| Formula | Functional | Remark | Result |
|---|---|---|---|
| triclinic HfZrO<sub>4</sub>(001) [baddeleyite (001)]/cubic Si(110) stack | r2SCAN+rVV10 | - | W<sub>sep</sub> 1.97 J/m2; shortest interfacial contact distance 1.65 Å; interfacial dipole -0.621 eV |
| CdS<sub>1−x</sub>Se<sub>x</sub> (x = 0.375)/InP heterostructure (substrate: InP(110)) | HSE06+SOC | this method failed a lab check: barrier for electrons | conduction band step from the first layer to the second layer 0.228 eV |
| PtSe2 on MoS2 | r2SCAN+rVV10 | - | areal binding energy 16.0 meV/Å^2; separation between the two sheets 3.45 Å; interfacial dipole -0.0319 eV |
| Fm-3m Rb2Te(110) on F-43m InP(110) | r2SCAN+rVV10 | - | W<sub>sep</sub> 0.537 J/m2; shortest interfacial contact distance 2.99 Å; interfacial dipole -2.21 eV |
| I-42d CuBS2(101) on Fm-3m SrSe(100) | r2SCAN+rVV10 | - | W<sub>sep</sub> 0.965 J/m2; shortest interfacial contact distance 2.34 Å; interfacial dipole 1.19 eV |
| I41md TaAs(101) on Pnma LaYO3(001) | r2SCAN+rVV10 with HSE06 band edges | this method failed a lab check: a barrier's change between two metals on one substrate | E<sub>c</sub> − E<sub>F</sub> at the interface 2.57 eV; E<sub>F</sub> − E<sub>v</sub> at the interface 3.78 eV |
| bcc Ta(110)/cubic RbF(100) stack | r2SCAN+rVV10 | this method failed a lab check: work of separation | W<sub>sep</sub> 0.558 J/m2 |
| hexagonal C(0001)/hexagonal MoTe<sub>2</sub>(0001) stack | r2SCAN+rVV10 | this method failed a lab check: work of separation | W<sub>sep</sub> 0.344 J/m2 |
| BaTiO<sub>3</sub>/BiScO<sub>3</sub> heterostructure (substrate: BiScO<sub>3</sub>(001)) | a dielectric-dependent hybrid+SOC | - | valence band step from the second layer to the first layer -0.586 eV; calculated band gap of the first layer 3.14 eV; calculated band gap of the second layer 3.49 eV |
| I-42d CuAlSe2(103) on Cm ScAl3N4(010) [wurtzite (11-20)] | r2SCAN+rVV10 with HSE06 band edges | - | valence band step from the substrate to the film 0.687 eV; conduction band step from the substrate to the film -2.04 eV |
| tetragonal Ga<sub>2</sub>AsP(100) [zincblende (110)]/hexagonal AlN(11-20) junction | r2SCAN+rVV10 with HSE06 band edges | - | valence band step from the substrate to the film 2.53 eV; conduction band step from the substrate to the film -1.36 eV |
| marcasite-type CuSe<sub>2</sub>(101)/AuCu3-type TmIn<sub>3</sub>(100) stack | r2SCAN+rVV10 | - | W<sub>sep</sub> 2.53 J/m2; shortest interfacial contact distance 2.61 Å; work function difference (film minus the substrate) 1.71 eV |